DFT-r2SCAN predicts that Sc3Ru2Ir (space group No. 164) has a bare intraband plasma frequency ħω_p of 6.74 eV, a minimum unscreened plasma energy over polarizations of 6.68 eV, a lowest plasmon excitation energy of 11.54 eV, a solar absorptance of an opaque sample of 41 %, a T_vis of a 10 nm film of 33 % and an energy width ΔE of the hyperbolic window of 0.00 eV.
DFT-r2SCAN predicts that Ba2PtGe (space group No. 38) has a bare intraband plasma frequency ħω_p of 2.26 eV, a minimum unscreened plasma energy over polarizations of 1.16 eV, a lowest plasmon excitation energy of 8.90 eV, a solar absorptance of an opaque sample of 58 %, a T_vis of a 10 nm film of 39 % and an energy width ΔE of the hyperbolic window of 0.00 eV.
DFT-r2SCAN gives Mg5RhPd4 (space group No. 123) a bare intraband plasma frequency ħω_p of 5.42 eV, a minimum unscreened plasma energy over polarizations of 4.93 eV, a lowest plasmon excitation energy of 14.90 eV, a plasmonic figure of merit −ε′/ε″ at 633 nm of 0.93, a solar absorptance of an opaque sample of 29 % and a T_vis of a 10 nm film of 36 %.
DFT-r2SCAN predicts that CrRhAl5 (space group No. 123) has a bare intraband plasma frequency ħω_p of 5.02 eV, a minimum unscreened plasma energy over polarizations of 4.05 eV, a lowest plasmon excitation energy of 17.18 eV, a solar absorptance of an opaque sample of 43 %, a T_vis of a 10 nm film of 24 % and an energy width ΔE of the hyperbolic window of 0.00 eV.
DFT-r2SCAN predicts that AgZn4Al (space group C2/c) has a bare intraband plasma frequency ħω_p of 7.21 eV, a minimum unscreened plasma energy over polarizations of 6.82 eV, a lowest plasmon excitation energy of 11.84 eV, a plasmonic figure of merit −ε′/ε″ at 633 nm of 0.45, a solar absorptance of an opaque sample of 24 % and a T_vis of a 10 nm film of 10 %.
DFT-r2SCAN gives MoNiAs2 (space group No. 194) a bare intraband plasma frequency ħω_p of 3.31 eV, a lowest plasmon excitation energy of 21.45 eV, a solar absorptance of an opaque sample of 48 %, a T_vis of a 10 nm film of 20 %, an energy width ΔE of the hyperbolic window of 0.00 eV and a mean ε2 over 800–2500 nm (interband only, no Drude term) of 26.
DFT-r2SCAN predicts that SrRu4P12 (space group No. 204) has a bare intraband plasma frequency ħω_p of 1.80 eV, a lowest plasmon excitation energy of 19.47 eV, a solar absorptance of an opaque sample of 61 %, a T_vis of a 10 nm film of 44 % and a mean ε2 over 800–2500 nm (interband only, no Drude term) of 15.
DFT-r2SCAN gives Zr2MnFe (space group No. 225) a bare intraband plasma frequency ħω_p of 5.41 eV, a lowest plasmon excitation energy of 16.53 eV, a solar absorptance of an opaque sample of 43 %, a T_vis of a 10 nm film of 31 % and a mean ε2 over 800–2500 nm (interband only, no Drude term) of 23.
DFT-r2SCAN gives CaLaCuSi3 (space group No. 69) a bare intraband plasma frequency ħω_p of 3.14 eV, a minimum unscreened plasma energy over polarizations of 2.26 eV, a lowest plasmon excitation energy of 14.07 eV, a solar absorptance of an opaque sample of 54 %, a T_vis of a 10 nm film of 26 % and an energy width ΔE of the hyperbolic window of 0.00 eV.
DFT-r2SCAN predicts that La2Ni4PdGe3 (space group No. 115) has a bare intraband plasma frequency ħω_p of 3.93 eV, a minimum unscreened plasma energy over polarizations of 2.38 eV, a lowest plasmon excitation energy of 14.31 eV, a plasmonic figure of merit −ε′/ε″ at 633 nm of 0.25, a solar absorptance of an opaque sample of 43 % and a T_vis of a 10 nm film of 31 %.
DFT-r2SCAN predicts that Ca2MgZn3Ga4 (space group No. 115) has a bare intraband plasma frequency ħω_p of 5.93 eV, a minimum unscreened plasma energy over polarizations of 5.14 eV, a lowest plasmon excitation energy of 12.93 eV, a plasmonic figure of merit −ε′/ε″ at 633 nm of 0.23, a solar absorptance of an opaque sample of 36 % and a T_vis of a 10 nm film of 23 %.
r2SCAN+rVV10 predicts that BaSrBiF2 (space group I4mm) has a bare intraband plasma frequency ħω_p of 4.07 eV, a minimum unscreened plasma energy over polarizations of 0.04 eV, a lowest plasmon excitation energy of 2.37 eV, an onset of interband transitions of 3.50 eV, a transparency bandwidth above the plasmon resonance of 1.13 eV and a solar absorptance of an opaque sample of 48 %.